Relaxed structures from a DFT study of Sb on Ga's site in Ga3AlAs4 (P-43m)

They can include metastable forms and reference structures, such as a clean host or a free molecule. Learned potentials proposed many of the starting structures, and made any amorphous part.

A periodic cell (Al6As24Ga17Sb), relaxed in r2SCAN with forces of up to 0.11 eV/Å left:
48
Lattice="-5.6712 -5.6712 5.6712 -5.6712 5.6712 5.6712 -5.6712 0 -11.3425" pbc="T T T"
As -7.232 1.216 -6.969
Al -11.295 -5.621 -5.633
Ga -8.593 -2.896 -5.602
Al -5.628 -0.069 -5.649
Ga -8.599 2.795 -5.61
As -7.087 -1.45 -4.265
As -4.267 1.421 -4.26
As -10.002 1.395 -4.189
As -10.081 -4.136 -4.119
Ga -8.433 0.035 -2.883
Ga -2.832 0 -2.865
Ga -5.67 -2.816 -2.812
Ga -11.406 2.854 -2.79
Sb -11.991 -2.168 -2.193
As -4.245 -1.392 -1.427
As -12.809 1.425 -1.401
As -7.057 1.443 -1.433
As -9.909 4.244 -1.44
As -9.698 -1.298 -1.288
Ga -8.429 -2.914 0.028
Al -11.349 0.026 0.013
Al -5.668 0.009 -0.015
Ga -8.507 2.829 -0.022
As -12.796 -1.414 1.401
As -7.087 -1.401 1.406
As -4.271 1.424 1.415
As -9.94 1.459 1.425
As -7.091 4.264 1.379
Ga -11.355 -2.799 2.806
Ga -5.703 -2.814 2.831
Ga -2.882 -0.081 2.767
Ga -14.251 0.044 2.764
Ga -8.514 0.022 2.8
Ga -5.688 2.871 2.817
As -7.081 -4.278 4.229
As -9.93 -1.401 4.208
As -4.263 -1.448 4.25
As -12.752 1.384 4.212
As -7.094 1.437 4.212
Ga -8.565 -2.899 5.579
Al -11.343 0.003 5.642
Al -5.642 0.04 5.6
Ga -8.509 2.843 5.641
As -7.235 -1.291 6.865
As -9.981 1.475 7.048
As -7.078 4.245 7.047
Ga -8.583 0.065 8.464
As -9.935 -1.411 9.919

A periodic cell (Al6As24Ga17Sb), relaxed in r2SCAN with forces of up to 0.21 eV/Å left:
48
Lattice="-5.6712 -5.6712 5.6712 -5.6712 5.6712 5.6712 -5.6712 0 -11.3425" pbc="T T T"
Ga -8.461 -0.018 -8.459
As -6.957 1.483 -7.198
As -9.901 -1.446 -7.022
Ga -8.458 -2.926 -5.682
Al -5.703 -0.009 -5.672
Ga -8.457 2.764 -5.706
As -9.773 -4.583 -4.39
As -9.902 1.354 -4.251
As -7.124 -1.447 -4.22
As -4.262 1.332 -4.191
As -12.785 4.181 -4.216
Sb -10.895 -2.435 -3.251
Ga -5.681 -2.826 -2.783
Ga -2.835 -0.056 -2.777
Ga -8.492 -0.011 -2.754
Ga -11.301 2.791 -2.85
Ga -5.664 2.775 -2.804
As -4.266 -1.445 -1.352
As -12.718 1.349 -1.441
As -7.07 1.404 -1.352
As -9.948 4.192 -1.357
As -9.795 -1.318 -1.101
Ga -8.465 -2.927 0.145
Al -5.697 -0.05 0.055
Al -11.392 0.011 0.125
Ga -8.526 2.79 0.056
As -7.109 4.216 1.45
As -12.75 -1.514 1.457
As -7.097 -1.439 1.51
As -4.273 1.336 1.455
As -9.951 1.415 1.502
Ga -5.691 2.774 2.823
Ga -5.673 -2.83 2.903
Ga -14.137 -0.142 2.916
Ga -8.541 -0.026 2.894
As -7.086 -4.29 4.295
As -9.977 -1.447 4.277
As -12.779 1.393 4.282
As -7.108 1.401 4.27
As -4.287 4.153 4.26
Ga -8.61 -2.929 5.65
Al -11.38 -0.029 5.709
Al -5.712 -0.028 5.69
Ga -8.535 2.778 5.714
Al -5.725 5.528 5.652
As -7.363 -1.327 6.987
As -9.994 1.411 7.129
Ga -8.618 0.004 8.574

A periodic cell (Al6As24Ga17Sb), relaxed in r2SCAN with forces of up to 0.14 eV/Å left:
48
Lattice="-5.6712 -5.6712 5.6712 -5.6712 5.6712 5.6712 -5.6712 0 -11.3425" pbc="T T T"
As -7.36 1.248 -7.007
Ga -8.472 -2.803 -5.744
Al -5.705 -0.022 -5.683
Ga -8.581 2.87 -5.658
Al -11.377 -0.065 -5.626
As -9.811 -4.426 -4.503
As -9.95 1.416 -4.266
As -4.258 1.409 -4.292
As -7.085 -1.451 -4.24
As -12.625 -1.563 -4.128
Ga -2.865 -0.029 -2.867
Ga -8.442 0.085 -2.897
Ga -11.348 2.812 -2.839
Sb -10.808 -3.407 -2.289
As -7.12 -4.27 -1.43
As -4.271 -1.425 -1.418
As -12.762 1.406 -1.44
As -7.068 1.451 -1.433
As -9.941 4.247 -1.445
As -9.773 -1.182 -1.303
Ga -8.462 -2.801 0.033
Al -5.687 -0.006 -0.022
Al -11.359 0.069 0.041
Ga -8.521 2.838 -0.012
As -12.699 -1.476 1.388
As -7.032 -1.424 1.45
As -9.916 1.436 1.449
As -4.273 1.413 1.364
As -7.093 4.229 1.416
Ga -2.955 -0.087 2.745
Ga -11.274 -2.852 2.846
Ga -5.659 -2.909 2.839
Ga -14.135 -0.077 2.779
Ga -8.484 -0.01 2.838
Ga -5.677 2.78 2.821
Ga -11.348 2.816 2.866
As -7.141 -4.275 4.223
As -4.302 -1.452 4.244
As -4.275 4.231 4.196
As -9.89 -1.412 4.268
As -7.083 1.386 4.271
Al -5.747 5.601 5.572
Ga -8.45 -2.809 5.709
Al -11.358 -0.02 5.658
Ga -8.525 2.805 5.65
As -9.913 1.369 7.07
As -7.105 4.218 7.069
Ga -8.456 -0.068 8.457

A periodic cell (Al6As24Ga17Sb, charge -1, atomic moments summing to 0.4 μB), relaxed in r2SCAN with forces of up to 0.23 eV/Å left:
48
Lattice="-5.6712 -5.6712 5.6712 -5.6712 5.6712 5.6712 -5.6712 0 -11.3425" pbc="T T T"
As -7.424 0.994 -6.646
Ga -8.483 -2.808 -5.659
Al -11.323 5.651 -5.676
Al -5.61 -0.093 -5.559
Ga -8.566 2.855 -5.61
As -9.751 -4.412 -4.332
As -7.067 -1.47 -4.173
As -9.967 1.436 -4.209
As -12.749 4.248 -4.244
Sb -11.802 -3.268 -3.025
Ga -5.665 2.802 -2.853
Ga -8.523 -0.012 -2.812
Ga -2.835 -0.031 -2.814
Ga -11.373 2.822 -2.801
As -9.983 -1.458 -1.492
As -7.101 -4.279 -1.364
As -4.259 -1.447 -1.402
As -12.77 1.412 -1.396
As -7.07 1.406 -1.414
As -9.915 4.229 -1.406
Ga -8.551 -2.794 -0.031
Al -11.304 -0.025 -0.031
Al -5.658 -0.004 0.009
Ga -8.496 2.809 0
As -9.89 -4.264 1.434
As -12.713 -1.451 1.399
As -7.105 -1.418 1.406
As -9.932 1.408 1.411
As -4.224 1.425 1.411
As -7.09 4.256 1.399
Ga -5.738 -2.862 2.84
Ga -2.887 -0.073 2.839
Ga -8.511 0.002 2.818
Ga -5.67 2.845 2.79
Ga -14.094 -0.077 2.87
Ga -11.355 2.767 2.885
As -9.959 -1.406 4.212
As -7.085 1.456 4.198
As -4.252 4.24 4.22
As -7.106 -4.275 4.283
As -4.323 -1.476 4.259
Ga -8.527 -2.787 5.637
Al -5.654 0.085 5.607
Al -11.335 -0.007 5.678
Ga -8.486 2.827 5.675
As -7.223 -1.17 6.907
As -9.958 1.451 7.088
Ga -8.552 0.067 8.506

A periodic cell (Al6As24Ga17Sb, charge +2), relaxed in HSE06:
48
Lattice="-5.6712 -5.6712 5.6712 -5.6712 5.6712 5.6712 -5.6712 0 -11.3425" pbc="T T T"
As -7.174 1.346 -7.012
Ga -8.462 -2.777 -5.712
Al -5.615 -0.023 -5.639
Ga -8.55 2.895 -5.631
As -9.833 -4.327 -4.33
As -7.066 -1.419 -4.25
As -9.931 1.419 -4.248
As -4.247 1.419 -4.238
Ga -8.453 0.043 -2.88
Sb -11.341 -2.834 -2.836
Ga -2.833 -0.018 -2.836
Ga -11.34 2.849 -2.836
Ga -5.661 2.829 -2.823
As -4.248 -1.416 -1.414
As -12.75 1.419 -1.422
As -7.081 1.421 -1.41
As -9.92 4.244 -1.414
As -9.834 -1.346 -1.342
Ga -8.452 -2.89 0.047
Al -11.372 0.039 0.041
Al -5.672 -0.011 -0.011
Al -0.053 -0.023 -0.03
Ga -8.497 2.833 0.006
As -12.746 -1.421 1.426
As -7.08 -1.409 1.42
As -9.908 1.416 1.42
As -4.278 1.418 1.415
As -7.09 4.254 1.415
Ga -5.677 -2.842 2.822
Ga -8.505 -0.01 2.835
Ga -2.88 -0.034 2.775
Ga -11.313 2.832 2.841
Ga -5.695 2.832 2.83
Ga -14.129 -0.035 2.897
As -7.09 -4.253 4.238
As -4.263 -1.419 4.245
As -9.929 -1.409 4.252
As -12.73 1.419 4.256
As -7.1 1.415 4.252
As -4.273 4.253 4.251
Ga -8.558 -2.891 5.623
Al -5.638 0.038 5.632
Al -11.338 -0.011 5.683
Ga -8.512 2.833 5.663
As -7.177 -1.345 7.014
As -9.929 1.422 7.08
As -7.089 4.243 7.086
Ga -8.558 0.044 8.552

A periodic cell (Al6As24Ga17Sb, charge +1, net moment 1 μB), relaxed in HSE06:
48
Lattice="-5.6712 -5.6712 5.6712 -5.6712 5.6712 5.6712 -5.6712 0 -11.3425" pbc="T T T"
As -7.21 1.287 -6.97
Ga -8.451 -2.798 -5.699
Al -5.626 -0.024 -5.632
Ga -8.541 2.874 -5.642
As -9.79 -4.39 -4.382
As -7.058 -1.42 -4.233
As -9.926 1.423 -4.24
As -12.757 4.247 -4.249
Ga -8.441 0.053 -2.86
Sb -11.314 -2.833 -2.823
Ga -2.827 -0.016 -2.836
Ga -11.33 2.852 -2.832
As -4.242 -1.407 -1.399
As -12.735 1.424 -1.428
As -7.058 1.442 -1.412
As -9.913 4.255 -1.413
As -9.777 -1.27 -1.271
Al -5.668 0 -0.003
Ga -8.496 2.837 0
Ga -8.445 -2.86 0.052
Al -11.357 0.053 0.052
As -9.905 -4.251 1.432
As -12.73 -1.434 1.419
As -7.064 -1.399 1.439
As -9.91 1.441 1.434
As -4.265 1.42 1.411
As -7.084 4.256 1.41
Ga -11.311 -2.831 2.84
Ga -5.672 -2.836 2.841
Ga -8.495 0.011 2.837
Ga -2.884 -0.041 2.795
Ga -5.678 2.836 2.821
Ga -14.117 -0.04 2.872
Ga -11.315 2.843 2.866
As -7.089 -4.251 4.243
As -9.924 -1.393 4.243
As -4.265 4.25 4.243
As -4.263 -1.432 4.263
As -12.735 1.419 4.267
As -7.084 1.432 4.251
Ga -8.547 -2.865 5.627
Al -5.644 0.04 5.639
Al -5.709 5.641 5.637
Al -11.334 -0.001 5.683
Ga -8.501 2.835 5.671
As -7.204 -1.302 6.978
As -9.931 1.438 7.086
Ga -8.549 0.046 8.538

A periodic cell (Al6As24Ga17Sb), relaxed in HSE06:
48
Lattice="-5.6712 -5.6712 5.6712 -5.6712 5.6712 5.6712 -5.6712 0 -11.3425" pbc="T T T"
As -7.246 1.22 -6.933
Ga -8.467 -2.823 -5.687
Ga -8.545 2.848 -5.657
Al -5.646 -0.042 -5.624
As -9.779 -4.44 -4.408
As -7.07 -1.433 -4.222
As -9.94 1.424 -4.239
Ga -8.451 0.052 -2.851
Sb -11.332 -2.849 -2.82
Ga -5.662 -2.837 -2.792
Ga -2.838 -0.026 -2.838
Ga -11.341 2.85 -2.836
As -4.254 -1.414 -1.392
As -12.741 1.424 -1.434
As -7.054 1.45 -1.422
As -9.919 4.254 -1.42
As -9.761 -1.232 -1.246
Ga -8.461 -2.835 0.042
Al -5.679 0.001 -0.004
Al -11.352 0.05 0.046
Ga -8.508 2.831 -0.009
As -9.906 -4.258 1.42
As -12.73 -1.451 1.401
As -7.068 -1.399 1.45
As -1.421 -1.419 1.417
As -4.258 1.41 1.397
As -9.927 1.45 1.437
As -7.088 4.253 1.396
Ga -11.312 -2.834 2.819
Ga -5.691 -2.843 2.849
Ga -14.117 -0.052 2.849
Ga -2.899 -0.057 2.814
Ga -8.5 0.025 2.833
Ga -5.673 2.832 2.795
As -7.105 -4.261 4.244
As -9.936 -1.393 4.221
As -7.079 1.447 4.24
As -4.267 4.238 4.223
As -4.282 -1.454 4.269
As -12.755 1.41 4.272
Ga -8.548 -2.839 5.625
Al -5.66 0.04 5.634
Al -5.697 5.631 5.623
Al -11.338 -0.002 5.675
Ga -8.503 2.831 5.675
As -7.231 -1.266 6.94
As -9.95 1.444 7.088
Ga -8.553 0.045 8.519

A periodic cell (Al6As24Ga17Sb, charge -1, net moment 1 μB), relaxed in HSE06:
48
Lattice="-5.6712 -5.6712 5.6712 -5.6712 5.6712 5.6712 -5.6712 0 -11.3425" pbc="T T T"
As -7.069 -1.402 -9.913
Ga -8.533 -0.044 -8.468
As -7.198 1.241 -6.858
Al -11.32 -5.646 -5.654
Ga -8.42 -2.778 -5.678
Al -5.596 -0.038 -5.582
Ga -8.514 2.892 -5.632
As -9.637 -4.429 -4.371
As -7.061 -1.392 -4.192
As -9.888 1.441 -4.233
Sb -11.886 -3.412 -3.434
Ga -5.653 2.816 -2.858
Ga -8.546 -0.031 -2.75
Ga -2.803 0.009 -2.824
Ga -14.222 0.108 -2.783
Ga -11.323 2.839 -2.844
As -10.051 -1.515 -1.549
As -7.066 -4.211 -1.361
As -4.237 -1.404 -1.407
As -12.706 1.442 -1.402
As -7.068 1.425 -1.415
As -9.896 4.254 -1.413
Ga -8.563 -2.725 -0.057
Al -11.245 -0.027 -0.05
Al -5.649 0.026 0.009
Ga -8.48 2.841 0.005
As -9.857 -4.231 1.421
As -12.684 -1.415 1.404
As -7.099 -1.377 1.403
As -9.92 1.442 1.412
As -4.204 1.433 1.414
As -7.062 4.285 1.397
Ga -5.718 -2.808 2.827
Ga -8.505 0.034 2.826
Ga -5.645 2.859 2.784
Ga -14.04 -0.052 2.907
Ga -11.329 2.833 2.858
As -9.956 -1.388 4.211
As -7.068 1.477 4.204
As -7.078 -4.231 4.268
As -4.299 -1.445 4.285
Ga -8.516 -2.771 5.639
Al -5.637 0.113 5.628
Al -11.315 0.033 5.676
Ga -8.478 2.849 5.677
As -7.251 -1.107 6.92
As -9.942 1.48 7.103
As -9.932 -1.409 9.907

A periodic cell (Al6As24Ga17Sb, charge -2), relaxed in HSE06:
48
Lattice="-5.6712 -5.6712 5.6712 -5.6712 5.6712 5.6712 -5.6712 0 -11.3425" pbc="T T T"
As -7.142 1.349 -7.033
Ga -8.489 -2.792 -5.755
Ga -8.465 2.935 -5.685
Al -5.706 -0.033 -5.647
As -9.884 1.418 -4.334
As -4.236 1.397 -4.281
As -12.707 -1.417 -4.152
As -7.13 -1.423 -4.209
Ga -11.293 2.812 -2.915
Ga -5.675 2.814 -2.902
Ga -5.677 -2.822 -2.815
Ga -8.556 0.021 -2.806
Ga -2.82 0.004 -2.849
Sb -10.719 -3.424 -2.742
As -12.723 1.468 -1.503
As -4.256 -1.394 -1.417
As -7.08 1.415 -1.432
As -9.972 4.193 -1.374
As -7.06 -4.203 -1.346
As -9.934 -1.299 -1.273
Ga -8.496 -2.765 0.038
Al -5.685 0.001 -0.006
Ga -8.52 2.797 0.004
Al -11.481 0.026 0.063
As -14.992 0.784 0.736
As -4.221 1.407 1.344
As -1.414 -1.408 1.393
As -9.971 1.422 1.427
As -7.083 4.238 1.393
As -7.093 -1.362 1.47
As -12.828 -1.376 1.554
Ga -2.859 -0.005 2.816
Ga -5.646 2.784 2.761
Ga -5.685 -2.793 2.852
Ga -8.55 0.027 2.868
Ga -14.439 0.246 3.066
As -7.124 -4.201 4.245
As -9.946 -1.449 4.237
As -7.086 1.444 4.233
As -4.28 4.219 4.15
As -4.298 -1.362 4.264
Al -5.714 5.635 5.555
Ga -8.456 -2.71 5.722
Al -11.325 -0.006 5.669
Al -5.767 0.003 5.714
Ga -8.516 2.841 5.664
As -9.966 1.461 7.091
Ga -8.5 0.021 8.436

A periodic cell (Al6As24Ga17Sb, charge +2), relaxed in DD-RSH-CAM with forces of up to 0.12 eV/Å left:
48
Lattice="-5.6712 -5.6712 5.6712 -5.6712 5.6712 5.6712 -5.6712 0 -11.3425" pbc="T T T"
As -7.169 1.348 -7.013
Ga -8.463 -2.777 -5.711
Al -5.614 -0.02 -5.642
Ga -8.548 2.895 -5.632
As -9.839 -4.325 -4.328
As -7.062 -1.416 -4.254
As -9.933 1.416 -4.251
As -4.251 1.418 -4.24
Ga -8.454 0.04 -2.88
Sb -11.341 -2.835 -2.836
Ga -2.833 -0.017 -2.836
Ga -11.34 2.848 -2.835
Ga -5.662 2.83 -2.821
As -4.25 -1.413 -1.412
As -12.748 1.416 -1.419
As -7.08 1.418 -1.407
As -9.924 4.246 -1.413
As -9.841 -1.348 -1.344
Ga -8.454 -2.891 0.044
Al -11.373 0.036 0.039
Al -5.672 -0.01 -0.011
Al -0.054 -0.02 -0.027
Ga -8.498 2.834 0.005
As -12.744 -1.418 1.424
As -7.079 -1.406 1.415
As -9.91 1.411 1.415
As -4.282 1.417 1.414
As -7.088 4.257 1.413
Ga -5.676 -2.841 2.82
Ga -8.505 -0.011 2.835
Ga -2.878 -0.032 2.775
Ga -11.312 2.832 2.838
Ga -5.697 2.832 2.832
Ga -14.13 -0.033 2.897
As -7.085 -4.254 4.24
As -4.265 -1.416 4.247
As -9.93 -1.406 4.257
As -12.726 1.417 4.257
As -7.098 1.41 4.257
As -4.277 4.256 4.255
Ga -8.556 -2.891 5.626
Al -5.638 0.035 5.635
Al -11.338 -0.011 5.683
Ga -8.512 2.833 5.664
As -7.17 -1.348 7.016
As -9.929 1.418 7.078
As -7.086 4.245 7.085
Ga -8.557 0.041 8.552

A periodic cell (Al6As24Ga17Sb, charge +1, net moment 1 μB), relaxed in DD-RSH-CAM:
48
Lattice="-5.6712 -5.6712 5.6712 -5.6712 5.6712 5.6712 -5.6712 0 -11.3425" pbc="T T T"
As -7.193 1.298 -6.975
Ga -8.456 -2.799 -5.7
Al -5.63 -0.027 -5.63
Ga -8.538 2.873 -5.64
As -9.799 -4.382 -4.372
As -12.75 4.254 -4.255
As -7.063 -1.422 -4.234
As -9.93 1.422 -4.243
Ga -8.446 0.052 -2.858
Sb -11.324 -2.835 -2.828
Ga -2.829 -0.014 -2.835
Ga -11.332 2.851 -2.833
As -4.244 -1.405 -1.396
As -12.733 1.42 -1.422
As -7.058 1.44 -1.408
As -9.917 4.256 -1.411
As -9.79 -1.281 -1.283
Ga -8.449 -2.858 0.05
Al -11.35 0.049 0.049
Al -5.667 0.002 -0.001
Ga -8.496 2.839 0.004
As -9.911 -4.254 1.425
As -12.728 -1.428 1.415
As -7.062 -1.398 1.437
As -9.912 1.437 1.433
As -4.259 1.416 1.41
As -7.078 4.263 1.408
Ga -11.315 -2.832 2.838
Ga -5.673 -2.836 2.843
Ga -8.495 0.01 2.839
Ga -2.875 -0.039 2.801
Ga -5.676 2.835 2.816
Ga -14.12 -0.039 2.873
Ga -11.315 2.842 2.865
As -7.085 -4.257 4.248
As -9.927 -1.395 4.245
As -4.264 4.248 4.242
As -4.266 -1.425 4.265
As -12.736 1.419 4.265
As -7.08 1.432 4.253
Ga -8.542 -2.862 5.629
Al -5.647 0.041 5.642
Al -5.699 5.643 5.635
Al -11.333 0.001 5.679
Ga -8.502 2.836 5.675
As -7.195 -1.304 6.983
As -9.936 1.433 7.087
Ga -8.546 0.046 8.538

A periodic cell (Al6As24Ga17Sb), relaxed in DD-RSH-CAM:
48
Lattice="-5.6712 -5.6712 5.6712 -5.6712 5.6712 5.6712 -5.6712 0 -11.3425" pbc="T T T"
As -7.235 1.231 -6.94
Ga -8.47 -2.823 -5.689
Ga -8.542 2.847 -5.656
Al -5.654 -0.043 -5.625
As -9.786 -4.433 -4.407
As -4.242 1.406 -4.256
As -7.072 -1.434 -4.222
As -9.942 1.422 -4.244
Sb -11.332 -2.843 -2.823
Ga -5.663 -2.837 -2.791
Ga -2.836 -0.022 -2.838
Ga -8.456 0.051 -2.849
Ga -11.341 2.847 -2.836
As -4.254 -1.41 -1.392
As -12.738 1.421 -1.428
As -7.05 1.446 -1.421
As -9.924 4.257 -1.416
As -9.767 -1.237 -1.249
Ga -8.465 -2.835 0.043
Al -11.345 0.05 0.044
Al -5.675 0.003 -0.002
Ga -8.507 2.831 -0.01
As -12.727 -1.445 1.398
As -7.065 -1.398 1.445
As -9.929 1.45 1.437
As -4.255 1.409 1.399
As -7.086 4.256 1.394
Ga -11.313 -2.833 2.818
Ga -14.124 -0.051 2.847
Ga -2.893 -0.056 2.817
Ga -8.503 0.02 2.833
Ga -5.674 2.832 2.796
Ga -5.69 -2.842 2.85
As -9.939 -1.394 4.227
As -7.08 1.443 4.24
As -4.265 4.237 4.222
As -7.097 -4.266 4.25
As -4.286 -1.448 4.272
As -12.759 1.409 4.272
Ga -8.544 -2.841 5.626
Al -5.665 0.04 5.636
Al -5.69 5.628 5.624
Al -11.34 0 5.672
Ga -8.504 2.831 5.676
As -7.226 -1.268 6.943
As -9.952 1.439 7.087
As -7.087 4.254 7.085
Ga -8.549 0.044 8.519

A periodic cell (Al6As24Ga17Sb, charge -1, net moment 1 μB), relaxed in DD-RSH-CAM with forces of up to 0.12 eV/Å left:
48
Lattice="-5.6712 -5.6712 5.6712 -5.6712 5.6712 5.6712 -5.6712 0 -11.3425" pbc="T T T"
As -7.059 -1.391 -9.915
Ga -8.523 -0.031 -8.475
As -7.211 1.207 -6.809
Al -11.308 -5.65 -5.659
Ga -8.435 -2.774 -5.675
Al -5.588 -0.052 -5.566
Ga -8.518 2.891 -5.629
As -9.658 -4.418 -4.356
As -7.059 -1.404 -4.185
As -9.901 1.442 -4.233
Sb -11.854 -3.352 -3.34
Ga -8.553 -0.036 -2.767
Ga -2.799 0.007 -2.818
Ga -14.218 0.112 -2.793
Ga -11.332 2.838 -2.837
As -10.077 -1.529 -1.573
As -7.068 -4.221 -1.359
As -4.239 -1.405 -1.406
As -12.715 1.439 -1.392
As -7.069 1.412 -1.421
As -9.904 4.255 -1.413
Ga -8.573 -2.735 -0.071
Al -11.252 -0.032 -0.061
Al -5.644 0.026 0.007
Ga -8.481 2.836 -0.005
As -9.857 -4.234 1.422
As -12.677 -1.414 1.394
As -7.107 -1.379 1.384
As -9.926 1.432 1.398
As -4.201 1.438 1.408
As -7.065 4.287 1.387
Ga -11.322 -2.854 2.815
Ga -5.724 -2.807 2.824
Ga -8.505 0.031 2.82
Ga -5.645 2.866 2.778
Ga -14.044 -0.057 2.9
Ga -11.328 2.821 2.863
As -9.949 -1.389 4.217
As -7.066 1.481 4.197
As -7.069 -4.234 4.282
As -4.298 -1.438 4.272
Ga -8.5 -2.763 5.649
Al -5.63 0.122 5.611
Al -11.312 0.029 5.673
Ga -8.472 2.852 5.677
As -7.228 -1.091 6.913
As -9.946 1.482 7.095
As -9.926 -1.406 9.904

A periodic cell (Al6As24Ga17Sb, charge -2), relaxed in DD-RSH-CAM:
48
Lattice="-5.6712 -5.6712 5.6712 -5.6712 5.6712 5.6712 -5.6712 0 -11.3425" pbc="T T T"
As -7.135 1.356 -7.035
Ga -8.491 -2.791 -5.757
Ga -8.465 2.942 -5.683
Al -5.713 -0.036 -5.646
As -9.888 1.414 -4.342
As -4.243 1.388 -4.288
As -7.141 -1.419 -4.207
As -12.697 -1.416 -4.144
Ga -11.288 2.813 -2.916
Ga -5.668 2.811 -2.898
Sb -10.717 -3.414 -2.755
Ga -5.677 -2.819 -2.821
Ga -8.562 0.027 -2.803
Ga -2.816 0.009 -2.849
As -12.717 1.464 -1.499
As -4.255 -1.394 -1.424
As -7.073 1.411 -1.428
As -9.977 4.198 -1.37
As -7.058 -4.201 -1.349
As -9.944 -1.294 -1.267
Ga -8.5 -2.769 0.038
Al -5.676 -0.001 -0.011
Ga -8.518 2.796 0
Al -11.482 0.035 0.074
As -14.99 0.773 0.73
As -4.222 1.403 1.342
As -1.409 -1.402 1.395
As -9.964 1.424 1.428
As -7.084 4.232 1.398
As -7.084 -1.358 1.459
As -12.823 -1.37 1.559
Ga -5.681 -2.799 2.843
Ga -2.859 -0.005 2.818
Ga -5.65 2.774 2.765
Ga -8.551 0.018 2.864
Ga -14.434 0.242 3.065
As -7.116 -4.2 4.25
As -7.096 1.436 4.238
As -4.283 4.218 4.15
As -9.951 -1.441 4.252
As -4.307 -1.361 4.265
Al -5.715 5.632 5.553
Ga -8.453 -2.711 5.726
Al -11.338 -0.007 5.673
Al -5.769 0.004 5.711
Ga -8.515 2.848 5.665
As -9.965 1.453 7.076
Ga -8.502 0.025 8.442
